PET-OMAD-S (machine-learned potential) predicts that SrYSi₂ (space group Amm2, #38) has a ΔE_mix vs. Cmcm YSi and Cmcm SrSi of 91.95 meV/atom.